DFT results

Q: What does PBE+D3(BJ) give for a freestanding sheet of ReWSe4 (Cm) (2L)?
A: The density of states within about 0.2 eV of the Fermi energy is 0.398 states/eV per atom.

Task: estimate the GGA-PBEsol result for the (101) CuO surface (P4_2/mmc) (7.6 Å thin film).
Answer: density of states within about 0.2 eV of the Fermi energy 0.694 states/eV per atom

Task: estimate the DFT-LDA result for Ga2Zn2Na (I4/mmm).
Answer: density of states within about 0.2 eV of the Fermi energy 0.412 states/eV per atom

Q: What does GGA-PBEsol give for the (010) MoVGe4 surface (P2_1/m) (5.2 Å thin film)?
A: The density of states within about 0.2 eV of the Fermi energy is 0.938 states/eV per atom.

Task: estimate the GGA-PBE result for a (100)-oriented slab of CuAl (thickness ~9 Å, Ti replacing the outermost Al atoms).
Answer: density of states within about 0.2 eV of the Fermi energy 0.523 states/eV per atom

Task: estimate the GGA-PBEsol result for a (010)-oriented slab of MnCoP2 (≈10-Å-thick layer with the outermost P substituted by As, indices in the ordered crystal's lattice basis).
Answer: density of states within about 0.2 eV of the Fermi energy 0.747 states/eV per atom, spin polarization near the Fermi level -2.74 % and max. atomic spin moment m_s 2.342 Bohr magnetons

Task: estimate the r2SCAN+D3(BJ) result for the (110) beta-PbLi surface (Pm-3m) (14.9 Å thin film).
Answer: density of states within about 0.2 eV of the Fermi energy 0.395 states/eV per atom

Q: What does r2SCAN+D4 give for the (311) face-centered cubic Au surface (11.1 Å thin film)?
A: The density of states within about 0.2 eV of the Fermi energy is 0.297 states/eV per atom.

Q: What does optB88-vdW give for Cu2NiPt (C2/m)?
A: The density of states within about 0.2 eV of the Fermi energy is 0.603 states/eV per atom.

Q: What does AM05 give for the (110) Zr2CN surface (P4/mmm) (4.7 Å thin film)?
A: The density of states within about 0.2 eV of the Fermi energy is 0.297 states/eV per atom.

Task: estimate the LDA (VWN) result for the (111) NiSi2 surface (Fm-3m) (15.7 Å thin film).
Answer: density of states within about 0.2 eV of the Fermi energy 0.333 states/eV per atom

Task: estimate the r2SCAN+D3(BJ) result for the (010) Ga surface (Cmce) (7.6 Å thin film).
Answer: density of states within about 0.2 eV of the Fermi energy 0.380 states/eV per atom

Q: What does rSCAN give for CuLi2Ge (F-43m)?
A: The density of states within about 0.2 eV of the Fermi energy is 0.257 states/eV per atom and the mean Fermi velocity ⟨v_F⟩ is 9.466 10⁵ m/s.

Task: estimate the GGA-PBE result for the (100) surface of Li2Au5 (C2/m) (9.4 Å film).
Answer: density of states within about 0.2 eV of the Fermi energy 0.265 states/eV per atom

Q: What does GGA-PBEsol give for the (100) surface of Ca2Au2Pb (P4/mbm) (4.0 Å film) (remark: doubtful)?
A: The density of states within about 0.2 eV of the Fermi energy is 0.607 states/eV per atom.

Task: estimate the DFT-LDA result for the (10-10) AlMg surface (R-3m) (5.3 Å thin film).
Answer: density of states within about 0.2 eV of the Fermi energy 0.423 states/eV per atom